Simulation summary

1. Hf(CH2)(CH3) adsorbed on Hf/N-terminated HfN(100): r2SCAN+rVV10//rev-vdW-DF2 (remark: the same calculation in rev-vdW-DF2 missed its lab check) formation energy (against Hf(s), CH4(g) and H2(g)) 0.86 eV
2. an O vacancy in amorphous In-Ga-Zn oxide (In:Ga:Zn = 1:4:1), mean over 8 sites with 1 In + 2 Ga around the O site, Fermi level at the conduction band minimum, against ½O2: HSE06 (remark: a learned potential made the glass; not checked against measurements) formation energy (charge +2) 4.10 eV
3. CH3C(CH3)N surface species on a Mo3Si(110) slab with silicon termination: r2SCAN+rVV10//rev-vdW-DF2 (remark: the same calculation in rev-vdW-DF2 missed its lab check) formation energy (against CH4(g), NH3(g) and H2(g)) 2.22 eV
4. interstitial F in amorphous In-Zn oxide (In:Zn = 2:1), at a site where it rests at charge -1 as a fluoride ion, with F bonded to In at 2.10 Å, Zn at 2.22 Å, In at 2.47 Å, Fermi level at the conduction band minimum, against ½F2: HSE06 (remark: a learned potential made the glass; not checked against measurements; one site in one model; includes a lasting rearrangement of the glass) formation energy (charge -1) -2.75 eV